triclinic Lu₇ScHf₆N₁₄ [#1] was studied in r²SCAN, where its formation energy from the elements equals -2.05 eV/atom.
Within HSE06, rhombohedral Ta₄V₂Re₄O₂₉ [#155] is found to have a theoretical bandgap energy of 2.36 eV.